DFT results

clean Ge(001) 2×1, reaction H2O(g) → OH* + H* (dissociative adsorption) at the two atoms of one dimer (bare Ge and bare Ge), slab model with a 2.56 nm² lateral cell / transition-state theory on rev-vdW-DF2//r2SCAN+rVV10 (remark: r2SCAN+rVV10 missed its lab check on barriers) / log10 of the rate of crossing the barrier in s⁻¹ (from the gas at 1 Torr, per free site, 300 °C): -0.5 / log10 of the rate of crossing the barrier in s⁻¹ (from the gas at 1 Torr, per free site, 400 °C): -0.1 / log10 of the rate of crossing the barrier in s⁻¹ (from the gas at 1 Torr, per free site, 500 °C): 0.2 / log10 of the rate constant of crossing the barrier in s⁻¹ (from the adsorbed state, 300 °C): 6.0 / log10 of the rate constant of crossing the barrier in s⁻¹ (from the adsorbed state, 400 °C): 6.9 / log10 of the rate constant of crossing the barrier in s⁻¹ (from the adsorbed state, 500 °C): 7.6
unpassivated Si(100) surface, p(2×2) reconstruction with buckled dimers, etch step CHF3(g) → CHF2 (on 1 Si) + F (on 1 Si) (CHF3 breaking its C-F bond), periodic surface cell, 1.18 nm² in area / transition-state theory on HSE06-D3(BJ)//r2SCAN+rVV10 (remark: not checked against measurements) / log10 of the rate of crossing the barrier in s⁻¹ (from the gas at 1 Torr, per free site, 25 °C): -7.2 / log10 of the rate of crossing the barrier in s⁻¹ (from the gas at 1 Torr, per free site, 250 °C): -3.3 / log10 of the rate of crossing the barrier in s⁻¹ (from the gas at 1 Torr, per free site, 600 °C): -1.0 / log10 of the rate constant of crossing the barrier in s⁻¹ (from the adsorbed state, 25 °C): -0.5 / log10 of the rate constant of crossing the barrier in s⁻¹ (from the adsorbed state, 250 °C): 4.7 / log10 of the rate constant of crossing the barrier in s⁻¹ (from the adsorbed state, 600 °C): 7.5
otherwise H-covered 4H-SiC(0001) with bilayer steps, reaction H(g) + F* → HF(g) (abstraction by a radical) at a surface C atom at a step's edge, a neighbouring C bears H, 2.62 nm² cell / transition-state theory on ωB97M-V//r2SCAN+rVV10 with a CCSD(T) cluster correction (remark: r2SCAN+rVV10 missed its lab check on barriers; a barrierless path may exist) / log10 of the rate of crossing the barrier in s⁻¹ (from the gas at 1 Torr, per free site, 1100 °C): 2.6 / log10 of the rate of crossing the barrier in s⁻¹ (from the gas at 1 Torr, per free site, 1350 °C): 3.1 / log10 of the rate of crossing the barrier in s⁻¹ (from the gas at 1 Torr, per free site, 1600 °C): 3.5
H-terminated Si0.5Ge0.5(001)-(2×1) at the in-plane lattice parameter of Si (−2.0% strain), reaction SiH4(g) + H* → SiH3* + H2(g) (exchange with a surface group; the molecule's Si atom gives one of its own H atoms to the leaving group, and takes the surface's) at a surface Si atom, slab model with a 2.36 nm² lateral cell / transition-state theory on RPBE//r2SCAN+rVV10 (remark: not checked against measurements; one random arrangement of the alloy) / log10 of the rate of crossing the barrier in s⁻¹ (from the gas at 1 Torr, per free site, 400 °C): -12.5 / log10 of the rate of crossing the barrier in s⁻¹ (from the gas at 1 Torr, per free site, 600 °C): -8.3 / log10 of the rate of crossing the barrier in s⁻¹ (from the gas at 1 Torr, per free site, 800 °C): -5.6 / log10 of the rate of crossing the barrier in s⁻¹ (from the gas at 1 Torr, per free site, 1000 °C): -3.7
amorphous SiO2 surface with an OH density of 4.1 nm⁻², etch step (*O)2SiF(OH) + HCl(g) → (*O)2SiClF + H2O(g) (HCl replacing OH), Si site, starting bonds (Å): F 1.59, O 1.59, O 1.61, O 1.63, cell 1.45 nm² / transition-state theory on r2SCAN+rVV10 (remark: this method missed its lab check on barriers; one patch of a glass that a learned potential made; one site of one small amorphous model; the reference surface relaxed to a lower form; the surface is metastable, as it has a lower form) / log10 of the rate of crossing the barrier in s⁻¹ (from the gas at 1 Torr, per free site, 25 °C): -6.0 / log10 of the rate of crossing the barrier in s⁻¹ (from the gas at 1 Torr, per free site, 250 °C): -2.6 / log10 of the rate of crossing the barrier in s⁻¹ (from the gas at 1 Torr, per free site, 600 °C): -0.7 / log10 of the rate constant of crossing the barrier in s⁻¹ (from the adsorbed state, 25 °C): -1.5 / log10 of the rate constant of crossing the barrier in s⁻¹ (from the adsorbed state, 250 °C): 4.0 / log10 of the rate constant of crossing the barrier in s⁻¹ (from the adsorbed state, 600 °C): 6.9
hydroxylated α-Al2O3(0001), with 15.3 bridging OH per nm², reaction O-H* + InMe3 → O-InMe2* + CH4 (first ligand exchange), 1.37 nm² cell / transition-state theory on HSE06-D3(BJ)//r2SCAN+rVV10 (remark: r2SCAN+rVV10 missed its lab check on barriers) / log10 of the rate of crossing the barrier in s⁻¹ (from the gas at 1 Torr, per free site, 200 °C): 2.1 / log10 of the rate of crossing the barrier in s⁻¹ (from the gas at 1 Torr, per free site, 300 °C): 1.6 / log10 of the rate of crossing the barrier in s⁻¹ (from the gas at 1 Torr, per free site, 400 °C): 1.2 / log10 of the rate constant of crossing the barrier in s⁻¹ (from the adsorbed state, 100 °C): -0.4 / log10 of the rate constant of crossing the barrier in s⁻¹ (from the adsorbed state, 200 °C): 2.4 / log10 of the rate constant of crossing the barrier in s⁻¹ (from the adsorbed state, 300 °C): 4.3
Cl-covered Si0.75Ge0.25(001)-2×1, strained to the lattice of Si (−1.0%), reaction SiCl2(g) + Cl* → SiCl3* (insertion in a surface bond) at a surface Si atom, 2.36 nm² cell / transition-state theory on ωB97M-V//r2SCAN+rVV10 (remark: not checked against measurements; one random arrangement of the alloy) / log10 of the rate of crossing the barrier in s⁻¹ (from the gas at 1 Torr, per free site, 400 °C): -0.9 / log10 of the rate of crossing the barrier in s⁻¹ (from the gas at 1 Torr, per free site, 600 °C): -0.4 / log10 of the rate of crossing the barrier in s⁻¹ (from the gas at 1 Torr, per free site, 800 °C): 0.0 / log10 of the rate of crossing the barrier in s⁻¹ (from the gas at 1 Torr, per free site, 1000 °C): 0.3 / log10 of the rate constant of crossing the barrier in s⁻¹ (from the adsorbed state, 400 °C): 7.8 / log10 of the rate constant of crossing the barrier in s⁻¹ (from the adsorbed state, 600 °C): 8.6
amorphous HfOF2, ligand transfer F* + AlCl(CH3)2 → CH3* + AlFCl(CH3), which hands CH3 to a top Hf atom (originally bonded to 6 F), 1.39 nm² cell / transition-state theory on rev-vdW-DF2//r2SCAN+rVV10 (remark: r2SCAN+rVV10 missed its lab check on barriers; a higher saddle may lie on the way; a lower path may exist; one site of one small amorphous model; the barrier may be largely the molecule's release from another site; the products lie above the transition state) / log10 of the rate of crossing the barrier in s⁻¹ (from the gas at 1 Torr, per free site, 350 °C): 1.3 / log10 of the rate constant of crossing the barrier in s⁻¹ (from the adsorbed state, 150 °C): -3.0 / log10 of the rate constant of crossing the barrier in s⁻¹ (from the adsorbed state, 250 °C): -0.2 / log10 of the rate constant of crossing the barrier in s⁻¹ (from the adsorbed state, 350 °C): 1.7
clean monoclinic HfO2(001) surface, etch step CH3F(g) → CH3 (on 1 O) + F (on 2 Hf) (CH3F breaking its C-F bond), periodic surface cell, 1.06 nm² in area / transition-state theory on rev-vdW-DF2//r2SCAN+rVV10 (remark: not checked against measurements; the surface is metastable, as it has a lower form) / log10 of the rate of crossing the barrier in s⁻¹ (from the gas at 1 Torr, per free site, 250 °C): -2.5 / log10 of the rate of crossing the barrier in s⁻¹ (from the gas at 1 Torr, per free site, 600 °C): -0.6 / log10 of the rate constant of crossing the barrier in s⁻¹ (from the adsorbed state, 25 °C): -6.0 / log10 of the rate constant of crossing the barrier in s⁻¹ (from the adsorbed state, 250 °C): 1.9 / log10 of the rate constant of crossing the barrier in s⁻¹ (from the adsorbed state, 600 °C): 6.1
LaF3(0001), ligand transfer F* + SiCl4 → Cl* + SiFCl3, which hands Cl to a top La atom (originally bonded to 9 F), periodic surface cell, 1.33 nm² in area / transition-state theory on RPBE//r2SCAN+rVV10 (remark: r2SCAN+rVV10 missed its lab check on barriers; other bonds change too; this method's largest rise lies between other states) / log10 of the rate of crossing the barrier in s⁻¹ (from the gas at 1 Torr, per free site, 150 °C): -11.5 / log10 of the rate of crossing the barrier in s⁻¹ (from the gas at 1 Torr, per free site, 250 °C): -9.1 / log10 of the rate of crossing the barrier in s⁻¹ (from the gas at 1 Torr, per free site, 350 °C): -7.4
clean Si(001)-2×1, with one P atom just under the site, reaction SiH2Cl2(g) → SiHCl2* + H* (dissociative adsorption) at the two atoms of one dimer (bare Si and bare Si), 2.36 nm² cell / transition-state theory on HSE06-D3(BJ)//r2SCAN+rVV10 (remark: r2SCAN+rVV10 missed its lab check on barriers; its electronic state is in doubt) / log10 of the rate of crossing the barrier in s⁻¹ (from the gas at 1 Torr, per free site, 400 °C): 3.5 / log10 of the rate of crossing the barrier in s⁻¹ (from the gas at 1 Torr, per free site, 600 °C): 3.0 / log10 of the rate of crossing the barrier in s⁻¹ (from the gas at 1 Torr, per free site, 800 °C): 2.7 / log10 of the rate of crossing the barrier in s⁻¹ (from the gas at 1 Torr, per free site, 1000 °C): 2.6 / log10 of the rate constant of crossing the barrier in s⁻¹ (from the adsorbed state, 400 °C): 10.5 / log10 of the rate constant of crossing the barrier in s⁻¹ (from the adsorbed state, 600 °C): 10.9
pristine GaN(10-10), etch step CH3F(g) → CH3 (on 1 N) + F (on 1 Ga) (CH3F breaking its C-F bond), simulation box with 0.99 nm² in-plane area / transition-state theory on RPBE//r2SCAN+rVV10 (remark: not checked against measurements) / log10 of the rate of crossing the barrier in s⁻¹ (from the gas at 1 Torr, per free site, 25 °C): -16.5 / log10 of the rate of crossing the barrier in s⁻¹ (from the gas at 1 Torr, per free site, 250 °C): -8.3 / log10 of the rate of crossing the barrier in s⁻¹ (from the gas at 1 Torr, per free site, 600 °C): -3.6
β-Si3N4(0001) with 6.0 NH2 and 6.0 NH per nm², etch step (*N)2(*NH)SiF + HF(g) → (*N)2SiF2···*NH2 (HF adding across the Si-N back bond (to *NH); biaxially strained by -2%), 1.44 nm² cell / transition-state theory on HSE06-D3(BJ)//r2SCAN+rVV10 (remark: r2SCAN+rVV10 missed its lab check on barriers; a lower path may exist) / log10 of the rate of crossing the barrier in s⁻¹ (from the gas at 1 Torr, per free site, 25 °C): -13.2 / log10 of the rate of crossing the barrier in s⁻¹ (from the gas at 1 Torr, per free site, 250 °C): -6.5 / log10 of the rate of crossing the barrier in s⁻¹ (from the gas at 1 Torr, per free site, 600 °C): -3.0 / log10 of the rate constant of crossing the barrier in s⁻¹ (from the adsorbed state, 25 °C): -10.7 / log10 of the rate constant of crossing the barrier in s⁻¹ (from the adsorbed state, 250 °C): -1.1 / log10 of the rate constant of crossing the barrier in s⁻¹ (from the adsorbed state, 600 °C): 3.9
AlN(10-10) surface with one terminal Al-F bond per top-layer Al and one terminal N-H bond per top-layer N, etch step *AlF + *NH + HCl(g) → *AlF-Cl + *NH-H (HCl splitting its H-Cl bond over AlF and NH), simulation box with 0.93 nm² in-plane area / transition-state theory on RPBE//r2SCAN+rVV10 (remark: not checked against measurements) / log10 of the rate of crossing the barrier in s⁻¹ (from the gas at 1 Torr, per free site, 25 °C): -40.5 / log10 of the rate of crossing the barrier in s⁻¹ (from the gas at 1 Torr, per free site, 250 °C): -22.2 / log10 of the rate of crossing the barrier in s⁻¹ (from the gas at 1 Torr, per free site, 600 °C): -12.5